Computed values

compound, space group, system, theory, theoretical VBM–CBM gap [eV]
tetragonal SrMgZnGe2, "I-4m2, tetragonal", "(100) face, 8.8 Å film", HSE, 0.0